{"compound": "W2Mo2Se3Te5", "space_group": "P3m1", "method": "optB88-vdW", "theoretical minimum vertical band gap [eV]": 0.690}
{"compound": "Mg2CdZn4O7 (magnesium cadmium zinc oxide)", "space_group": "R3m", "method": "MACE-MPA-0 (machine-learned potential)", "formation enthalpy [eV/atom]": -1.8}